{"compound": "bare MgO(100)", "system": "ordered monolayer of the carboxylic acid C13H26O2 (R-COOH → RCOO* + H*, R = dodecyl, H* on a surface anion)", "method": "rev-vdW-DF2", "remark": "this kind of calculation missed its lab check", "packing density with the lowest energy per molecule (out of 3.25, 3.79 and 4.55) [molecules/nm²]": 4.55}
{"compound": "bare RuAl(110)", "system": "ordered monolayer of the carboxylic acid C19H38O2 (R-COOH → RCOO* + ½ H2, R = octadecyl)", "method": "BEEF-vdW on rev-vdW-DF2 geometries", "remark": "this kind of calculation missed its lab check; r2SCAN+rVV10's magnetism here may be an artefact", "packing density with the lowest energy per molecule (out of 3.19, 3.99 and 5.32) [molecules/nm²]": 3.99}
{"compound": "hydroxylated m-ZrO2 (-111) facet with 4.5 bridging OH groups per nm²", "system": "ordered monolayer of the silanetriol C4H12O3Si (O-H* + R-Si(OH)3 → O-Si(OH)2R* + H2O, R = butyl)", "method": "rev-vdW-DF2", "remark": "this kind of calculation missed its lab check; the silanes aren't cross-linked; at one density or more, includes a rearrangement of the surface; at one density or more, protons moved, so the layer isn't quite the equation's product", "packing density with the lowest energy per molecule (out of 2.25 and 4.51) [molecules/nm²]": 2.25}
{"compound": "bare rutile TiO2(110)", "system": "ordered monolayer of the alcohol C12H26O (R-OH → RO* + H*, R = dodecyl, H* on a surface anion)", "method": "rev-vdW-DF2", "remark": "this kind of calculation missed its lab check; sensitive to the slab's thickness; at one density or more, not every molecule is bonded to the surface; at one density or more, protons moved, so the layer isn't quite the equation's product", "packing density with the lowest energy per molecule (out of 2.61, 3.49 and 5.23) [molecules/nm²]": 3.49}
{"compound": "clean β-Mo2N(001) slab", "system": "ordered monolayer of the thiol C18H38S (R-SH → RS* + ½ H2, R = octadecyl)", "method": "optB88-vdW on rev-vdW-DF2 geometries", "remark": "this kind of calculation missed its lab check; r2SCAN+rVV10's magnetism here may be an artefact", "packing density with the lowest energy per molecule (out of 3.69 and 5.54) [molecules/nm²]": 3.69}
{"compound": "unmodified rhenium (0001)", "system": "ordered monolayer of the carboxylic acid C9H18O2 (R-COOH → RCOO* + ½ H2, R = octyl)", "method": "rev-vdW-DF2", "remark": "this kind of calculation missed its lab check", "packing density with the lowest energy per molecule (out of 3.81, 4.36 and 5.08) [molecules/nm²]": 4.36}
{"compound": "bare Ta(110)", "system": "ordered monolayer of the phosphonic acid C18H39O3P (R-PO(OH)2 → RPO3* + H2, R = octadecyl)", "method": "optB88-vdW on rev-vdW-DF2 geometries", "remark": "this kind of calculation missed its lab check", "packing density with the lowest energy per molecule (out of 3.72, 4.35 and 5.21) [molecules/nm²]": 3.72}
{"compound": "unmodified nickel (111)", "system": "ordered monolayer of the carboxylic acid C13H23F3O2 (R-COOH → RCOO* + ½ H2, R = 12,12,12-trifluorododecyl)", "method": "BEEF-vdW on rev-vdW-DF2 geometries", "remark": "this kind of calculation missed its lab check", "packing density with the lowest energy per molecule (out of 3.21, 3.85 and 4.81) [molecules/nm²]": 3.21}
{"compound": "unmodified platinum (111)", "system": "ordered monolayer of the carboxylic acid C12H25NO2 (R-COOH → RCOO* + ½ H2, R = 11-aminoundecyl)", "method": "rev-vdW-DF2", "remark": "this kind of calculation missed its lab check", "packing density with the lowest energy per molecule (out of 3.75, 4.28 and 5) [molecules/nm²]": 3.75}
{"compound": "bare AlN(10-10)", "system": "ordered monolayer of the amine C10H6F17N (R-NH2 → RNH2*, R = 1H,1H,2H,2H-perfluorodecyl)", "method": "optB88-vdW on rev-vdW-DF2 geometries", "remark": "this kind of calculation missed its lab check; at one density or more, protons moved, so the layer isn't quite the equation's product", "packing density with the lowest energy per molecule (out of 2.16, 2.59 and 3.24) [molecules/nm²]": 2.59}
{"compound": "α-Al2O3 (surface orientation (0001), no adsorbates)", "system": "ordered monolayer of the carboxylic acid C7H5F9O2 (R-COOH → RCOO* + H*, R = 1H,1H,2H,2H-perfluorohexyl, H* on a surface anion)", "method": "rev-vdW-DF2", "remark": "this kind of calculation missed its lab check; at one density or more, includes a rearrangement of the surface; at one density or more, a surface atom has sunk, which raises the work function, and another form may be as low", "packing density with the lowest energy per molecule (out of 2.04, 2.56 and 3.41) [molecules/nm²]": 2.04}
{"compound": "unmodified aluminum (111)", "system": "ordered monolayer of the alkyne C10H18 (R-C≡CH → RCC* + ½ H2, R = octyl)", "method": "BEEF-vdW on rev-vdW-DF2 geometries", "remark": "this kind of calculation missed its lab check", "packing density with the lowest energy per molecule (out of 3.63, 4.15 and 4.84) [molecules/nm²]": 3.63}
{"compound": "clean NiAl(110) surface", "system": "ordered monolayer of the thiol C6H5F9S (R-SH → RS* + ½ H2, R = 1H,1H,2H,2H-perfluorohexyl)", "method": "optB88-vdW on rev-vdW-DF2 geometries", "remark": "this kind of calculation missed its lab check", "packing density with the lowest energy per molecule (out of 2.47, 2.89 and 3.46) [molecules/nm²]": 3.46}
{"compound": "unmodified titanium (0001)", "system": "ordered monolayer of the thiol C6H6S (R-SH → RS* + ½ H2, R = phenyl)", "method": "rev-vdW-DF2", "remark": "this kind of calculation missed its lab check; r2SCAN+rVV10's magnetism here may be an artefact; at one density or more, a ring has leant over, and binds through its carbons; at one density or more, without spin, though the layer may be magnetic; at one density or more, a packing with broken molecules is lower, so the layer may not last", "packing density with the lowest energy per molecule (out of 3.37, 3.85 and 4.49) [molecules/nm²]": 3.85}
{"compound": "unmodified iridium (111)", "system": "ordered monolayer of the sulfonic acid C6H6O3S (R-SO3H → RSO3* + ½ H2, R = phenyl)", "method": "r2SCAN+rVV10 on rev-vdW-DF2 geometries", "remark": "this kind of calculation missed its lab check", "packing density with the lowest energy per molecule (out of 3.93, 4.49 and 5.24) [molecules/nm²]": 5.24}
{"compound": "bare Au(111)", "system": "ordered monolayer of the amine C8H19N (R-NH2 → RNH2*, R = octyl)", "method": "optB88-vdW on rev-vdW-DF2 geometries", "remark": "this kind of calculation missed its lab check; without the herringbone reconstruction; at one density or more, not every molecule is bonded to the surface", "packing density with the lowest energy per molecule (out of 3.92, 4.58 and 5.49) [molecules/nm²]": 5.49}